First-principles data

With harmonic transition-state theory on r2SCAN+rVV10//rev-vdW-DF2, we obtain for H2_ad → 2 H_ad on Mo(110) with a preadsorbed Cl layer of 5.3 atoms nm⁻² (lateral cell area: 1.12 nm²) (remark: the same calculation in rev-vdW-DF2 missed its lab check on clean surfaces' barriers) a log10 of the forward rate constant in s⁻¹ (200 °C) of 13.0, a log10 of the forward rate constant in s⁻¹ (300 °C) of 13.1, a log10 of the forward rate constant in s⁻¹ (400 °C) of 13.0, a log10 of the backward rate constant in s⁻¹ (300 °C, per site at unit coverages) of 3.9 and a log10 of the reaction probability per collision from the gas (300 °C, if the layer doesn't block it) of -0.2.
Calculations on the RuCl2(CO)3* fragmentation step giving RuCl2(CO)2* + CO* on an Ru(0001) slab with harmonic transition-state theory on r2SCAN+rVV10//rev-vdW-DF2 (remark: the same calculation in rev-vdW-DF2 missed its lab check on barriers; it probably has a faster way to split; further bonds break past the saddle) yield a log10 of the forward rate constant in s⁻¹ (200 °C) of 11.0, a log10 of the forward rate constant in s⁻¹ (300 °C) of 11.3, a log10 of the forward rate constant in s⁻¹ (400 °C) of 11.5, a log10 of the backward rate constant in s⁻¹ (300 °C, per site at unit coverages) of 5.2 and a log10 of the reaction probability per collision from the gas (300 °C) of 0.0.